Compound; Symmetry; Functional; Remark; Result
Li₄MgGe; P3̄m1; DFT-r2SCAN; the magnetic order is undecided; "largest atomic moment 0.05 μB; magnetisation 0.04 T; size of the spin polarisation at Fermi level 28 %"
Hf3TiN4; R-3m; DFT-PBEsol; -; volume 10.9 Å³ per atom